## hexagonal Zr (0001) on top of cubic GeTe (111)
r2SCAN+rVV10 results
shortest distance across: 2.79 Å
interface dipole: 0.04 eV

## Pm-3m RuAl(100) on Fm-3m Cs2TeBr6(100)
r2SCAN+rVV10 with HSE06 band edges results
remark: this method failed a lab check: a barrier's change between two metals on one substrate
electron barrier: 0.78 eV
hole barrier: 1.66 eV

## orthorhombic SiSe2 (010) on top of orthorhombic MoO3 (100)
r2SCAN+rVV10 results
work of separation: 0.14 J/m²
shortest distance across: 3.14 Å
interface dipole: -0.75 eV

## C49 ZrSi2 (001) on top of hexagonal Co (10-11)
r2SCAN+rVV10 results
work of separation: 3.53 J/m²
shortest distance across: 2.25 Å
contact potential: -0.42 eV

## WIr/α-Ga2O3 (11-20) Schottky junction
r²SCAN results
interface energy: 1.00 J/m²

## Y(0001) on TaN(10−11) (ε-TaN structure)
r2SCAN+rVV10 results
remark: this method failed its lab check
work of separation: 3.36 J/m²
work of adhesion (at most twice the metal's surface energy): 2.42 J/m²
contact angle: 0 degrees

## RhSi on Si(111), with segregated N
r²SCAN results
interface energy: 0.69 J/m²

## Zn substituting for Ga at the As-terminated ErAs(001)/GaAs(001) interface, 1.56·10¹⁴ at./cm²
r²SCAN results
remark: an idealized interface; this method failed its lab check on Si and Ge
energy relative to the main interface site (in place of Ga, in the interior of GaAs): 0.06 eV
energy relative to the main interface site (in place of Ga, in the sixth atomic layer of GaAs): 0.08 eV
energy relative to the main interface site (in place of Ga, in the fourth atomic layer of GaAs): 0.00 eV
energy relative to the main interface site (in place of Ga, in the second atomic layer of GaAs): 0.10 eV

## hexagonal NiAs (10-10) contact on rhombohedral Cs2O (0001)
r2SCAN+rVV10 with HSE06 band edges results
remark: this method failed a lab check: a barrier's change between two metals on one substrate
electron barrier: 1.68 eV
hole barrier: 0.59 eV

## ZrIr3/β-Ga2O3 (100) Schottky junction
r²SCAN results
interface energy: 0.30 J/m²

## cubic CuBr (100)/cubic AlAs (100) stack, lattice match 2
r2SCAN+rVV10 results
remark: not checked against measurements
valence offset (film less substrate): 1.07 eV
conduction offset (film less substrate): 0.27 eV

## trigonal GeO2 (10-10) on top of TiO2 (101) [I41/amd]
r2SCAN+rVV10 results
work of separation: 1.86 J/m²
shortest distance across: 1.77 Å
interface dipole: -0.24 eV

## W5Si3/InAs (001) Schottky junction
r2SCAN with HSE06 band edges results
remark: this method failed its lab check
electron barrier: -0.29 eV
hole barrier: 0.53 eV

## amorphous Zn1O0.86N0.1 on Si
dielectric-dependent PBE0 results
remark: a learned potential made the glass; this method failed its lab check
theoretical insulator gap: 2.433 eV

## Re (0001) on a Zr-ended 211 MAX-structured Zr2SnC (0001) substrate
r2SCAN+rVV10 results
work of separation: 4.65 J/m²
work of adhesion (at most twice the metal's surface energy): 4.65 J/m²
contact angle: 63 degrees
spacing: 2.48 Å

## monolayer PtSe2 on Ni(111)
r2SCAN+rVV10 with HSE06 band edges results
remark: this method failed a lab check: a barrier's change between two contacts, against spectra
electron barrier: 1.118 eV
hole barrier: 0.623 eV